Computed values

ωB97M-V//r²SCAN+rVV10 predicts that the reaction Ga(THF)2* + 3 F* → Ga vacancy + GaF3(THF)2(g) at a top Ga atom (originally bonded to 3 F and 2 O) on fluorinated β-Ga2O3(010) with 11.6×10¹⁴ F/cm² (1.37 nm² surface cell) (remark: not checked against measurements; a state may be metastable; the surface is metastable, as it has a lower form) has an etch product desorption energy of 4.59 eV. ωB97M-V//r²SCAN+rVV10 gives the reaction Sn(SCH3)4* → Sn vacancy + Sn(SCH3)4(g) at a top Sn atom (originally bonded to 6 F) on SnF4(001) (1.65 nm² cell) (remark: not checked against measurements; a state may be metastable) an etch product desorption energy of 3.54 eV. r²SCAN+rVV10 gives the reaction Zr(hfac)3* + F* → Zr vacancy + ZrF(hfac)3(g) at a top Zr atom (originally bonded to 6 F) on amorphous ZrF4 (a-ZrF4) (1.39 nm² surface cell) (remark: not checked against measurements; a state may be metastable; crowded by its periodic images; one site of one small amorphous model) an etch product desorption energy of 2.86 eV. HSE06-D3(BJ)//r²SCAN+rVV10 gives the reaction CuH* → Cu vacancy + CuH(g) at a top Cu atom (originally bonded to 3 Cl) on CuCl(110) (1.60 nm² cell) (remark: not checked against measurements; the whole slab distorted, so it may not be the real surface) an etch product desorption energy of 3.47 eV. ωB97M-V//r²SCAN+rVV10 gives the reaction GaBr* + 2 F* → Ga vacancy + GaF2Br(g) at a top Ga atom (originally bonded to 5 F) on GaF3(01-12) (5-fold-coordinated site) (2.01 nm² surface cell) (remark: not checked against measurements; a state may be metastable) an etch product desorption energy of 4.23 eV. ωB97M-V//r²SCAN+rVV10 gives the reaction Zn(HCOO)2* → Zn(HCOO)2(g) at the added Zn atom (originally bonded to 5 F) on ZnF2(110) with one added ZnF2 unit (1.65 nm² surface cell) (remark: not checked against measurements) an etch product desorption energy of 3.03 eV. HSE06-D3(BJ)//r²SCAN+rVV10 gives the reaction Hf(C2H5)3* + F* → Hf vacancy + HfF(C2H5)3(g) at a top Hf atom (originally bonded to 6 F) on amorphous HfOF2 (a-HfOF2) (1.39 nm² surface cell) (remark: not checked against measurements; one site of one small amorphous model) an etch product desorption energy of 2.61 eV. rev-vdW-DF2//r²SCAN+rVV10 gives the reaction Hf(dmae)3* + F* → Hf vacancy + HfF(dmae)3(g) (dmae = 2-dimethylaminoethoxide) at a top Hf atom (originally bonded to 6 F; already out on the surface, 6.3 Å from its lattice site) on fluorinated monoclinic HfO2(-111) surface at a F coverage of 18.3 nm⁻² (on a reconstructed surface, cell area 1.31 nm²) (remark: not checked against measurements; crowded by its periodic images; the surface has many rebuilt forms, and lower ones may exist; the surface is metastable, as it has a lower form) an etch product desorption energy of 3.12 eV. ωB97M-V//r²SCAN+rVV10 gives the reaction Li(OiPr)* → Li vacancy + Li(OiPr)(g) at a top Li atom (originally bonded to 5 F) on LiF(100) (1.18 nm² cell) (remark: not checked against measurements) an etch product desorption energy of 3.81 eV. ωB97M-V//r²SCAN+rVV10 gives the reaction Si(OiPr)4* + 4 H* (on O) → Si vacancy holding 4 H + Si(OiPr)4(g) at a top Si atom (originally bonded to 4 O) on a-SiO2 with 1.4 free OH/nm² (1.45 nm² surface cell) (remark: not checked against measurements; a state may be metastable; another Si also takes a fifth neighbour, which the equation doesn't show; one patch of a glass that a learned potential made; the site is in a strained three-membered ring; the surface is metastable, as it has a lower form) an etch product desorption energy of 1.34 eV. RPBE//r²SCAN+rVV10 gives the reaction Al(NH2)* + 2 F* → Al vacancy + AlF2(NH2)(g) at a top Al atom (originally bonded to 3 O and 3 F) on fluorinated α-Al2O3(0001), θ(F) = 15.3 nm⁻² (1.37 nm² surface cell) (remark: not checked against measurements) an etch product desorption energy of 2.38 eV. RPBE//r²SCAN+rVV10 gives the reaction Sc(CF3COO)3* + 3 H* (on O) → Sc vacancy holding 3 H + Sc(CF3COO)3(g) at a top Sc atom (originally bonded to 5 O) on clean Sc2O3(111) surface of the bixbyite phase (1.67 nm² surface cell) (remark: not checked against measurements; a state may be metastable) an etch product desorption energy of 2.17 eV.